a-InGaZnO4, In atom (bonded to 6 O at 2.07 to 2.28 Å), defect-free, quenched sample 6 by HSE06 on r²SCAN geometries (remark: such values missed their lab check, which had only other elements; a learned potential made the glass) -> quadrupole coupling C_Q of ¹¹⁵In 188 MHz